Computed values

formula & system & theory & remark & Al 2p3/2 binding energy (referenced to the vacuum level of the adsorbate-free surface, calibrated to one measured line) [eV] \\
\hline
F-terminated amorphous Al2O3 (7.2 F nm⁻²) & surface Al atom (bonded to F and 3 O, and to C of the adsorbate; 1.4 Å below the adsorbate-free surface's top heavy atom) beside intact adsorbed GaEt3, coverage 0.90 per nm² & PBEsol ΔSCF on r2SCAN+rVV10 geometries & its lab check passed, but had no case like this; one small patch, and a learned potential made the glass; the surface is metastable, as it has a lower form; its calibration, in a metal, may not carry over; a bond of the surface opens & 81.36 \\